C4H5F2NO2 [#14]; r²SCAN+rVV10; bulk over shear modulus: 1.99; longitudinal sound speed: 3.83 km/s; transverse sound speed: 2.10 km/s; mean sound speed: 2.34 km/s; Debye temperature: 339 K; minimum lattice thermal conductivity: 1.1 W/(m K)
YAlB4 [Pbam]; DFT-r2SCAN (remark: metallic, and in good metals electrons carry most of the heat); bulk over shear modulus: 1.15; longitudinal sound speed: 9.53 km/s; transverse sound speed: 6.05 km/s; mean sound speed: 6.65 km/s; Debye temperature: 913 K; minimum lattice thermal conductivity: 2.6 W/(m K)
manganosite (manganese(II) oxide); r²SCAN+U; bulk over shear modulus: 2.37; longitudinal sound speed: 6.85 km/s; transverse sound speed: 3.56 km/s; mean sound speed: 3.98 km/s; Debye temperature: 534 K; minimum lattice thermal conductivity: 1.6 W/(m K) [measured: longitudinal speed of sound = 6.68 km/s (300 K, isotropic average from elastic moduli), transverse speed of sound = 3.59 km/s (293 K), Debye temperature = 534 K (300 K, from elastic constants)]
Co4InSe8 [#216]; DFT-r2SCAN (remark: metallic, and in good metals electrons carry most of the heat); bulk over shear modulus: 5.58; longitudinal sound speed: 3.71 km/s; transverse sound speed: 1.41 km/s; mean sound speed: 1.60 km/s; Debye temperature: 174 K; minimum lattice thermal conductivity: 0.48 W/(m K)
LaCu4Ga6 [#187]; DFT-r2SCAN (remark: metallic, and in good metals electrons carry most of the heat); bulk over shear modulus: 2.45; longitudinal sound speed: 4.46 km/s; transverse sound speed: 2.30 km/s; mean sound speed: 2.57 km/s; Debye temperature: 304 K; minimum lattice thermal conductivity: 0.79 W/(m K)
Hg2CdSe2S [Cmc21]; r²SCAN+rVV10; bulk over shear modulus: 4.24; longitudinal sound speed: 3.23 km/s; transverse sound speed: 1.37 km/s; mean sound speed: 1.55 km/s; Debye temperature: 152 K; minimum lattice thermal conductivity: 0.36 W/(m K)
CoFe3V2(PO4)6 [P1]; r²SCAN+U; bulk over shear modulus: 3.81; longitudinal sound speed: 7.76 km/s; transverse sound speed: 3.42 km/s; mean sound speed: 3.86 km/s; Debye temperature: 505 K; minimum lattice thermal conductivity: 1.6 W/(m K)
Na6(PO4)2·H2O [C2/c]; DFT-r2SCAN; bulk over shear modulus: 1.82; longitudinal sound speed: 5.81 km/s; transverse sound speed: 3.27 km/s; mean sound speed: 3.64 km/s; Debye temperature: 485 K; minimum lattice thermal conductivity: 1.4 W/(m K)
TaNbO4 [I41md]; DFT-r2SCAN; bulk over shear modulus: 2.96; longitudinal sound speed: 6.96 km/s; transverse sound speed: 3.36 km/s; mean sound speed: 3.78 km/s; Debye temperature: 494 K; minimum lattice thermal conductivity: 1.5 W/(m K)
Hf2Zn2In [#65]; DFT-r2SCAN (remark: metallic, and in good metals electrons carry most of the heat); bulk over shear modulus: 1.65; longitudinal sound speed: 4.41 km/s; transverse sound speed: 2.55 km/s; mean sound speed: 2.83 km/s; Debye temperature: 320 K; minimum lattice thermal conductivity: 0.76 W/(m K)
BaSr(SeO3)2 [#148]; DFT-r2SCAN; bulk over shear modulus: 2.54; longitudinal sound speed: 4.10 km/s; transverse sound speed: 2.08 km/s; mean sound speed: 2.34 km/s; Debye temperature: 266 K; minimum lattice thermal conductivity: 0.67 W/(m K)
Lu2Mo4O15 [#14]; DFT-r2SCAN; bulk over shear modulus: 1.61; longitudinal sound speed: 4.32 km/s; transverse sound speed: 2.52 km/s; mean sound speed: 2.79 km/s; Debye temperature: 334 K; minimum lattice thermal conductivity: 0.84 W/(m K)
Mg4RhPt3 [#139]; DFT-r2SCAN (remark: metallic, and in good metals electrons carry most of the heat); bulk over shear modulus: 2.34; longitudinal sound speed: 4.42 km/s; transverse sound speed: 2.31 km/s; mean sound speed: 2.58 km/s; Debye temperature: 311 K; minimum lattice thermal conductivity: 0.82 W/(m K)
aluminum monoselenide (AlSe) [#194]; r²SCAN+rVV10; bulk over shear modulus: 1.67; longitudinal sound speed: 3.98 km/s; transverse sound speed: 2.29 km/s; mean sound speed: 2.55 km/s; Debye temperature: 259 K; minimum lattice thermal conductivity: 0.56 W/(m K)
Ba4AsO [#8]; r²SCAN+rVV10 (remark: metallic, and in good metals electrons carry most of the heat); bulk over shear modulus: 1.98; longitudinal sound speed: 2.40 km/s; transverse sound speed: 1.32 km/s; mean sound speed: 1.47 km/s; Debye temperature: 123 K; minimum lattice thermal conductivity: 0.22 W/(m K)
Ga-1212 (Sr2PrCu2GaO7); DFT-r2SCAN; bulk over shear modulus: 2.04; longitudinal sound speed: 5.90 km/s; transverse sound speed: 3.21 km/s; mean sound speed: 3.59 km/s; Debye temperature: 450 K; minimum lattice thermal conductivity: 1.2 W/(m K)
La3GaSi [#11]; DFT-r2SCAN (remark: metallic, and in good metals electrons carry most of the heat); bulk over shear modulus: 1.75; longitudinal sound speed: 3.23 km/s; transverse sound speed: 1.84 km/s; mean sound speed: 2.04 km/s; Debye temperature: 200 K; minimum lattice thermal conductivity: 0.42 W/(m K)
rock-salt europium monoxide; DFT-r2SCAN; bulk over shear modulus: 1.60; longitudinal sound speed: 4.71 km/s; transverse sound speed: 2.75 km/s; mean sound speed: 3.05 km/s; Debye temperature: 360 K; minimum lattice thermal conductivity: 0.89 W/(m K) [measured: Debye temperature = 353 K]
La3Mg2Pd6 [Im-3m]; DFT-r2SCAN (remark: metallic, and in good metals electrons carry most of the heat); bulk over shear modulus: 2.53; longitudinal sound speed: 3.80 km/s; transverse sound speed: 1.93 km/s; mean sound speed: 2.16 km/s; Debye temperature: 232 K; minimum lattice thermal conductivity: 0.55 W/(m K)
Ag7AlF12 [#2]; DFT-r2SCAN; bulk over shear modulus: 3.75; longitudinal sound speed: 3.36 km/s; transverse sound speed: 1.49 km/s; mean sound speed: 1.68 km/s; Debye temperature: 210 K; minimum lattice thermal conductivity: 0.62 W/(m K)
La3Pd2ZnIn3 [#189]; DFT-r2SCAN (remark: metallic, and in good metals electrons carry most of the heat); bulk over shear modulus: 2.19; longitudinal sound speed: 3.88 km/s; transverse sound speed: 2.07 km/s; mean sound speed: 2.31 km/s; Debye temperature: 238 K; minimum lattice thermal conductivity: 0.53 W/(m K)
SrPtF6 [#166]; DFT-r2SCAN; bulk over shear modulus: 2.70; longitudinal sound speed: 4.00 km/s; transverse sound speed: 1.99 km/s; mean sound speed: 2.23 km/s; Debye temperature: 281 K; minimum lattice thermal conductivity: 0.79 W/(m K)
La2SnTe [#15]; r²SCAN+rVV10 (remark: metallic, and in good metals electrons carry most of the heat); bulk over shear modulus: 1.81; longitudinal sound speed: 3.81 km/s; transverse sound speed: 2.15 km/s; mean sound speed: 2.39 km/s; Debye temperature: 218 K; minimum lattice thermal conductivity: 0.42 W/(m K)
YPd5Ge2 [#71]; DFT-r2SCAN (remark: metallic, and in good metals electrons carry most of the heat); bulk over shear modulus: 3.15; longitudinal sound speed: 4.69 km/s; transverse sound speed: 2.21 km/s; mean sound speed: 2.49 km/s; Debye temperature: 288 K; minimum lattice thermal conductivity: 0.77 W/(m K)